First-principles data

As1 Ba2 Cs1 Rb1 Sb1 (space group P4mm, No. 99)
functional: DFT-HSE06
energy relative to the composition-weighted average of Cs₂Ba₂AsSb and Rb₂Ba₂AsSb in their P4mm forms: 0.231 meV atom⁻¹